Computed values

| formula | case | method | largest N–V–O bond angle [deg] |
|---|---|---|---|
| gaseous VO(NH2)3⁻ | doublet, anion of: triamidooxovanadium | ωB97X-D3(BJ) | 114 |